Simulation summary

At the r2SCAN+rVV10 level, the reaction FC6H4NH2* → FC6H4NH2 at a full inhibitor layer of FC6H4NH2 (bound by FC6H4NH2 + OH* → C6H5NF* + H2O; 3.3 per nm²) on amorphous HfO2 with 6.7 OH per nm² (1.19 nm² cell) (remark: one patch of a glass that a learned potential made; the saddle may be that of another motion) shows a N–Hf separation at the saddle point for the bond that breaks of 3.49 Å, a lower limit of the transition-state imaginary frequency of 42 cm⁻¹ and a ZPVE contribution to the activation energy of -0.04 eV.
At the transition-state theory on rev-vdW-DF2//r2SCAN+rVV10 level, the reaction SiC4H11* → C4H9* + SiH* + H* at a full inhibitor layer of butylsilane (bound by SiH3(nBu) → SiC4H11* + ½ H2; 6.1 per nm²) on clean Cu(111) (supercell area of 1.48 nm²) (remark: r2SCAN+rVV10 missed its lab check on layers' densities and losses; a higher saddle may lie on the way; a surface atom is also pulled from its site; other bonds change too; the products may lie far above their lowest places; with estimated vibrations) shows a log10 of the reverse rate constant in s⁻¹ at 250 °C of 7.5.
At the transition-state theory on rev-vdW-DF2//r2SCAN+rVV10 level, the reaction [C6H6N]* + HfCpCl3 → Cl* + [C6H6N]Hf(C5H5)Cl2* (HfCpCl3 = trichloro(cyclopentadienyl)hafnium) at a full inhibitor layer of aniline (bound by aniline → C6H6N* + ½ H2; 2.7 per nm²) on clean W(110) (surface cell area 1.48 nm², p = 10 Pa) (remark: not checked against measurements; an unconfirmed saddle; with estimated vibrations) shows a log10(k/s⁻¹) from the adsorbed state at 250 °C of 8.5.
At the transition-state theory on rev-vdW-DF2//r2SCAN+rVV10 level, the reaction HfCl4 → HfCl3* + Cl* at a full inhibitor layer of 1-hexene (bound by BuCHCH2 → C6H11* + ½ H2; 4.4 per nm²), less one molecule per cell, on clean Ru(0001) (surface cell area 1.57 nm², p = 10 Pa) (remark: not checked against measurements; from a constrained structure, not a true saddle; the inhibitors move aside, over an unknown barrier; the top may be a constrained point on the way into the layer; with estimated vibrations) shows an Arrhenius activation energy at 250 °C, relative to the adsorbed state of 0.66 eV, a log10(k/s⁻¹) from the adsorbed state at 250 °C of 6.0, a log10 of the reverse rate constant in s⁻¹ at 250 °C of 3.3 and a log10 of forward reaction events per site per second at 250 °C, disregarding the reverse reaction of -1.7.
At the transition-state theory on r2SCAN+rVV10 level, the reaction LaCp3 → La(C5H5)2* + C5H5* (LaCp3 = tris(cyclopentadienyl)lanthanum) at a full inhibitor layer of butanethiol (bound by BuSH → C4H9S* + ½ H2; 5.6 per nm²) on bare TiN(100) (1.78 nm² cell, gas at 10 Pa) (remark: not checked against measurements; a surface atom is drawn up, over an unknown barrier; from a constrained structure, not a true saddle; its electronic state is in doubt; the inhibitors move aside, over an unknown barrier; the reference layer relaxed to a lower form; the top may be a constrained point on the way into the layer; with estimated vibrations) shows a log10 of the prefactor of the reaction from the adsorbed state in s⁻¹ at 250 °C of 12.7 and a log10(k/s⁻¹) from the adsorbed state at 250 °C of -71.1.
At the ωB97M-V//r2SCAN+rVV10 level, tricarbonyl(trimethylenemethane)ruthenium adsorbed on a full inhibitor layer of phenol (bound by phenol + OH* → C6H5O* + H2O; 4.1 per nm²), less one molecule per cell, on amorphous SiO2 with 4.1 OH per nm² (1.45 nm² cell) (remark: not checked against measurements; one patch of a glass that a learned potential made; the slab has a lower form) shows an adsorption energy of the intact molecule, negative when bound of -0.72 eV.